formula, space group, method, result
Ti3CAs, "Cmcm, No. 63", PET-MAD-S 1.6 (machine-learned potential), Debye temperature from elastic constants 586.0 K
BiTeSe4, "P2/m, No. 10", r2SCAN+D3(BJ), unit cell dimension a 6.551 Å; lattice parameter b 3.936 Å; unit-cell edge length c 6.880 Å; ρ 6.545 g/cm³; mean NN distance 2.815 Å; angle between the a and c axes of the conventional cell 111.1 °